| compound | symmetry | case | functional | theoretical min. direct gap [eV] |
|---|---|---|---|---|
| SrGe2As2 | R-3m | isolated sheet, 2L | MGGAC | 0.610 |